## TaRu2P (Pnma)
r²SCAN results
formation energy: -0.67 eV/atom

## AgIn2 (I41/amd)
r²SCAN results
formation energy: -0.02 eV/atom

## Ga₂BiSb (P4̄m2)
r2SCAN+rVV10 results
formation energy: -0.10 eV/atom

## LaIrGe (P6₃/mmc)
r²SCAN results
formation energy: -0.91 eV/atom